Relaxed structures from a DFT study of a Si dangling bond (backed by two O and one Ge) near the interface of SiO2 on Ge(001)

They can include metastable forms and reference structures, such as a clean host or a free molecule. Learned potentials proposed many of the starting structures, and made any amorphous part.

A reaction's end (ClGe96H4O71Si30, net moment 1 μB), relaxed in HSE06:
202
Lattice="11.3532 0 0 0 11.3532 0 -0.0758 -0.4005 28.642" pbc="T T T"
O 7.917 8.109 0.218
O 11.331 5.681 0.411
O 5.655 11.184 0.436
Ge 9.79 10.204 0.696
Ge 10.261 4.369 0.902
Ge 6.849 6.856 0.867
Ge 6.66 1.131 1.08
Ge 1.975 1.853 1.115
Ge 3.604 3.715 1.075
Ge 4.494 10.035 1.091
Ge 1.101 6.82 1.155
Ge 8.416 5.47 2.164
Ge 11.132 8.61 2.16
Ge 8.409 -0.021 2.337
Ge 0.03 2.738 2.327
Ge 5.419 2.744 2.386
Ge 5.58 8.31 2.392
Ge 2.834 11.301 2.385
Ge 2.664 5.493 2.456
Ge 9.792 7.04 3.591
Ge 9.871 1.36 3.717
Ge 6.998 4.125 3.672
Ge 7.066 9.778 3.734
Ge 1.299 9.851 3.662
Ge 4.127 6.939 3.781
Ge 4.193 1.279 3.902
Ge 1.291 4.125 3.903
Ge 8.424 2.747 5.128
Ge 5.61 5.544 5.141
Ge 11.189 5.634 5.125
Ge 2.695 8.412 5.118
Ge 11.273 11.259 5.126
Ge 8.453 8.373 5.151
Ge 5.644 11.185 5.194
Ge 2.748 2.704 5.26
Ge 1.308 1.289 6.608
Ge 7.046 1.296 6.572
Ge 4.2 4.141 6.596
Ge 9.808 4.194 6.553
Ge 1.298 6.999 6.566
Ge 7.009 6.974 6.56
Ge 4.145 9.796 6.554
Ge 9.871 9.812 6.551
Ge 5.612 2.707 7.995
Ge 11.245 2.759 7.952
Ge 2.748 5.569 7.965
Ge 8.409 5.573 8.002
Ge 5.573 8.38 7.953
Ge 11.264 8.412 8.007
Ge 2.742 11.22 7.987
Ge 8.453 11.225 7.973
Ge 4.174 1.279 9.395
Ge 9.858 1.322 9.365
Ge 1.337 4.138 9.388
Ge 7.019 4.136 9.415
Ge 4.174 6.974 9.387
Ge 9.838 6.982 9.422
Ge 1.331 9.826 9.425
Ge 6.995 9.803 9.363
Ge 5.59 -0.149 10.802
Ge 11.263 -0.065 10.801
Ge 2.752 2.697 10.805
Ge 8.446 2.7 10.799
Ge 5.584 5.55 10.808
Ge 11.281 5.552 10.814
Ge 2.776 8.402 10.795
Ge 8.399 8.414 10.811
Ge 7.031 1.259 12.194
Ge 4.191 4.101 12.21
Ge 9.88 4.089 12.216
Ge 1.368 6.993 12.194
Ge 6.982 6.987 12.234
Ge 4.17 9.804 12.249
Ge 9.803 9.893 12.185
Ge 1.336 1.302 12.266
Ge 11.281 8.499 13.494
Ge 5.629 2.651 13.599
Ge 2.785 5.538 13.59
Ge 8.432 5.521 13.556
Ge 2.73 -0.157 13.678
Ge 8.396 -0.107 13.703
Ge 11.276 2.699 13.714
Ge 5.553 8.384 13.695
Ge 9.912 6.994 14.805
Ge 4.173 1.273 15.041
Ge 7.064 4.072 14.982
Ge 1.328 4.218 15.065
Ge 4.125 6.955 15.102
Ge 1.322 9.759 15.103
Ge 6.965 9.791 15.128
Ge 9.841 1.279 15.162
Ge 0.367 6.182 16.2
Ge 3.034 3.007 16.301
Ge 5.475 5.307 16.322
Ge 2.221 7.857 16.346
Ge 8.686 8.469 16.256
Ge 8.782 3.08 16.411
Ge 5.542 -0.107 16.52
Ge 11.006 10.915 16.503
H 9.861 4.156 16.552
O 9.913 9.578 16.826
O 4.209 4.204 16.868
O 6.653 0.998 17.336
O 8.254 7.65 17.746
O 2.444 2.335 17.838
O 6.459 5.681 17.759
O 10.865 6.047 17.76
H 2.513 8.195 17.806
O 4.629 10.438 17.826
O 8.359 2.742 18.102
O 5.694 8.074 18.139
O -0.026 -0.021 18.201
Si 6.935 7.068 18.445
Si 7.047 1.94 18.59
O 1.262 4.496 18.731
Si 5.204 9.392 18.926
O 5.858 2.949 18.965
Si 2.229 3.276 19.128
Si 0.157 5.584 19.161
O 9.009 10.608 19.359
Si 10.612 10.733 19.529
O 3.578 3.955 19.66
O 6.476 9.987 19.693
O 7.3 1.101 19.937
O 0.85 6.863 19.872
O 11.116 9.241 19.874
O 7.291 6.979 20.041
O 4.102 8.939 19.993
Si 5.081 3.718 20.127
O 10.41 4.911 20.113
Si 7.673 10.912 20.196
O 1.64 2.422 20.363
O 5.638 5.175 20.454
O 10.942 0.35 20.778
Si 0.55 8.18 20.761
O 9.606 2.588 21.148
Si 6.917 5.838 21.137
Si 9.595 4.197 21.297
O 8.09 4.744 21.26
O 1.908 8.876 21.297
O 3.44 6.781 21.446
Si 3.449 8.409 21.36
O 5.116 2.937 21.544
O 7.875 10.657 21.768
Si 10.496 1.437 21.875
Si 1.648 2.918 21.907
O 1.719 4.565 21.852
O 11.127 7.676 22.095
Si 2.743 5.703 22.447
O 0.394 2.177 22.575
O 6.529 6.347 22.633
O 4.221 9.077 22.615
O 10.301 4.519 22.717
O 2.905 2.443 22.783
Si 4.287 3.266 22.896
Si 8.211 0.071 23.147
O 9.697 0.678 23.058
O 3.939 4.837 23.119
O 7.202 1.304 23.399
O 1.88 6.619 23.46
Si 0.451 7.39 23.543
O 4.879 0.152 23.559
Si 4.374 10.017 23.924
O 5.139 2.731 24.134
Si 5.822 1.277 24.228
Si 9.961 5.104 24.172
O 8.392 5.396 24.157
Si 7.092 6.317 24.158
O 0.664 8.818 24.256
O 8.005 10.37 24.347
O 10.818 6.444 24.381
O 7.518 7.824 24.511
O 2.93 10.184 24.606
O 5.52 9.423 24.915
Si 7.121 9.26 25.106
Si 1.657 9.504 25.315
O 10.228 4.099 25.414
O 6.17 5.706 25.367
O 6.097 1.015 25.806
O 8.302 2.419 26.095
O 0.835 10.593 26.194
O 2.243 8.34 26.273
Si 9.22 3.656 26.601
H 8.061 7.021 26.675
O 7.567 9.326 26.673
Si 6.87 2.054 26.777
Si 6.55 4.976 26.785
O 6.011 3.446 26.855
Cl 10.23 7.732 26.856
O 8.177 4.875 26.96
Si 8.55 8.572 27.714
Si 0.81 10.87 27.794
Si 2.442 8.369 27.867
O 9.961 3.225 27.958
O 1.654 0.864 28.086
O 5.967 5.789 28.065
O 7.171 1.466 28.232
H 3.897 3.669 28.282
O 3.946 8.79 28.252
O 2.046 6.933 28.449
O 10.738 -0.316 28.53
O 1.478 9.54 28.488
